Compound, Symmetry, experimental value, Theory, Result
ScTiNbO₆, P4₂, -, r²SCAN, mass per unit volume 4.55 g/cm³; energy above the convex hull of competing phases 33 meV/atom; E_coh 6.89 eV atom⁻¹
KIrS₂, R-3m, -, r²SCAN, mass per unit volume 6.14 g/cm³; energy above the convex hull of competing phases -48 meV/atom; E_coh 4.35 eV atom⁻¹
Ra₂CuHg, R3m, -, r²SCAN, mass per unit volume 6.86 g/cm³; energy above the convex hull of competing phases 69 meV/atom; E_coh 2.02 eV atom⁻¹; density of states at the Fermi level 0.77 per eV per atom
KYNi₂Te₄, P4mm, -, r2SCAN+rVV10, mass per unit volume 6.26 g/cm³; energy above the convex hull of competing phases 234 meV/atom; E_coh 3.84 eV atom⁻¹; density of states at the Fermi level 0.52 per eV per atom
Bi₄SnTe₄, P-3m1, Bi4SnTe4 (trigonal): density 8.055 g/cm³ (calculated from X-ray lattice parameters), optB86b-vdW, mass per unit volume 7.90 g/cm³; energy above the convex hull of competing phases 14 meV/atom; density of states at the Fermi level 0.01 per eV per atom
SnF₂, P-3m1, "SnF2 (C2/c): cohesive energy 3.81 eV per atom (heats of formation); SnF2 (monoclinic, C2/c): density 4.78 g/cm³ (292 K)", r²SCAN, mass per unit volume 6.61 g/cm³; energy above the convex hull of competing phases 214 meV/atom; E_coh 3.86 eV atom⁻¹; density of states at the Fermi level 0.01 per eV per atom
BeCH4Br2, Aem2, -, r2SCAN+D3, mass per unit volume 2.43 g/cm³; energy above the convex hull of competing phases 2 meV/atom
Y₂Be₉Al₈, R-3m, -, r²SCAN, mass per unit volume 3.07 g/cm³; E_coh 3.80 eV atom⁻¹; density of states at the Fermi level 0.409 per eV per atom
Ni₃PbBiS₂, R-3m, -, r²SCAN, mass per unit volume 8.81 g/cm³; energy above the convex hull of competing phases 39 meV/atom; E_coh 3.89 eV atom⁻¹; density of states at the Fermi level 0.27 per eV per atom
Fe₂PdCu, I4/mmm, -, r²SCAN, mass per unit volume 9.13 g/cm³; energy above the convex hull of competing phases 93 meV/atom; E_coh 4.32 eV atom⁻¹; density of states at the Fermi level 0.62 per eV per atom
Ba₈Hf₇TiO₂₄, P4mm, -, r²SCAN, mass per unit volume 8.02 g/cm³; energy above the convex hull of competing phases 2 meV/atom; E_coh 6.96 eV atom⁻¹
TiBeH, P4/nmm, -, r²SCAN, mass per unit volume 3.49 g/cm³; energy above the convex hull of competing phases 157 meV/atom; E_coh 3.85 eV atom⁻¹; density of states at the Fermi level 0.49 per eV per atom
Th₂Ru₆C₅, P4/mbm, -, r²SCAN, mass per unit volume 10.84 g/cm³; energy above the convex hull of competing phases -26 meV/atom; E_coh 7.01 eV atom⁻¹; density of states at the Fermi level 0.51 per eV per atom
KPbLaSe₃, Cmcm, -, r²SCAN, mass per unit volume 5.57 g/cm³; energy above the convex hull of competing phases 51 meV/atom; E_coh 4.11 eV atom⁻¹
lepidocrocite-type VO(OH), Cmc2₁, "VO(OH) (montroseite, Pnma): density 4 g/cm³", r2SCAN+D4, mass per unit volume 3.83 g/cm³; energy above the convex hull of competing phases 29 meV/atom
Na5PS4Br2, Amm2, -, r2SCAN+rVV10, mass per unit volume 2.44 g/cm³; energy above the convex hull of competing phases 59 meV/atom; E_coh 3.29 eV atom⁻¹
LiCaP, P4/nmm, -, r2SCAN+rVV10, mass per unit volume 2.27 g/cm³; energy above the convex hull of competing phases 18 meV/atom; E_coh 3.65 eV atom⁻¹
RaAcIn2, P4/mmm, -, r²SCAN, mass per unit volume 7.37 g/cm³; energy above the convex hull of competing phases 41 meV/atom; E_coh 2.93 eV atom⁻¹; density of states at the Fermi level 0.64 per eV per atom
HgMnS₂, P-4m2, -, r2SCAN+rVV10, mass per unit volume 5.73 g/cm³; energy above the convex hull of competing phases 28 meV/atom; E_coh 3.23 eV atom⁻¹
ThFe₂Si₂, I4/mmm, -, r²SCAN, mass per unit volume 8.08 g/cm³; energy above the convex hull of competing phases -41 meV/atom; E_coh 5.46 eV atom⁻¹; density of states at the Fermi level 0.48 per eV per atom
CsBr₃, Pnma, -, r²SCAN, mass per unit volume 3.83 g/cm³; energy above the convex hull of competing phases -21 meV/atom; E_coh 2.27 eV atom⁻¹
Li3PtSi, R3m, -, r²SCAN, mass per unit volume 5.89 g/cm³; E_coh 3.65 eV atom⁻¹; density of states at the Fermi level 0.164 per eV per atom
NbO₂F, Cm, "NbO2F (cubic, Pm-3m): density 4 g/cm³ (298 K)", r²SCAN, mass per unit volume 3.64 g/cm³; E_coh 6.30 eV atom⁻¹
HgScGaI6, P312, -, r2SCAN+rVV10, mass per unit volume 5.25 g/cm³; energy above the convex hull of competing phases 123 meV/atom; E_coh 2.61 eV atom⁻¹